First-principles data

non-crystalline Al2O3 with 7.2 surface OH groups per square nanometer, reaction [C6H13S]* + MoO2Cl2 → Cl* + [C6H13S]MoO2Cl at a full inhibitor layer of hexanethiol (bound by HexSH + OH* → C6H13S* + H2O; 4.5 per nm²), simulation cell cross-section 1.11 nm² by ωB97M-V//r2SCAN+rVV10 (remark: not checked against measurements; one patch of a glass that a learned potential made; the slab has a lower form) => reaction energy (from the separated reactants to the adsorbed products) -0.39 eV